First-principles data

| crystal | space group | theory | remark | net magnetic moment μ [μB/atom] |
|---|---|---|---|---|
| PrAgZnAs<sub>2</sub> | P3m1, trigonal | r2SCAN | 4f moments left out | 0.00 |